According to DFT-r2SCAN, Co$_5$Ge$_2$ [P6$_3$cm, hexagonal] has an electrons per atom (filled shells, Co 3d) of 7.9, a band centre from the Fermi level (filled shells, Co 3d) of -2.23 eV, an electrons per atom (filled shells, Ge 4s) of 1.4, a band centre from the Fermi level (filled shells, Ge 4s) of -9.93 eV, an electrons per atom (filled shells, Ge 4p) of 3.2 and a band centre from the Fermi level (filled shells, Ge 4p) of -4.52 eV. At the DFT-r2SCAN level, Yb2P2O7 [C2/m] shows an electrons per atom (filled shells, O 2p) of 4.7 and a band centre from the valence band top (filled shells, O 2p) of -7.95 eV.